DFT results

Si2CGe (Pmm2); PET-MAD-S 1.6 (machine-learned potential); volume: 15.4 Å^3/atom